Calculated properties

Crystal, System, Method, Remark, Result
amorphous oxide with a metal composition of In:Ga:Zn = 1:1:2, "O atom (bonded to 2 Ga and 1 Zn; 3.42 Å from the defect) at an O vacancy (charge 0; the missing O was bonded to 2 Ga and 1 Zn; nearest metals Ga at 1.5 Å, Ga at 1.7 Å, Zn at 2.0 Å, Zn at 3.5 Å and Ga at 3.6 Å)", LAK on r2SCAN geometries, such values missed their lab check; a learned potential made the glass, ¹⁷O quadrupole coupling constant (C_Q) 5.14 MHz
bilayer of GaSe-type Ga2SSe (Se-Ga-Ga-S from the bottom) on GaS in AbbA BccB stacking, "site order bottom to top, uppercase = anion, coherently strained layers", HSE06-D3(BJ) on r2SCAN+rVV10 geometries, not checked against measurements, electrostatic potential jump from the vacuum below to the vacuum above -220.2 mV
β-ZrF4(-111), "ligand transfer F* + SiBr4 → Br* + SiFBr3, which hands Br to a top Zr atom (originally bonded to 6 F), 1.80 nm² cell", r2SCAN+rVV10, this method missed its lab check on barriers, "barrier height measured from the adsorbed state 0.87 eV; transition-state energy relative to the separated reactants 0.36 eV; reverse barrier height referenced to the adsorbed products 1.20 eV; highest overall barrier between any state and a later state, with the desorption step counted 0.87 eV"
amorphous InGaO_x (In/Ga = 1/1), "O atom (bonded to 2 In and 1 Ga; 3.85 Å from the defect) at two interstitial H from a split H2 (charge 0; as one H on metal and a hydroxyl; the metals nearest to either H are In at 1.8 Å, Ga at 2.3 Å, In at 2.7 Å, In at 2.7 Å and In at 2.8 Å)", LAK on r2SCAN geometries, "such values missed their lab check; a learned potential made the glass; the sign means little, as η is near 1", ¹⁷O quadrupole coupling constant (C_Q) -5.35 MHz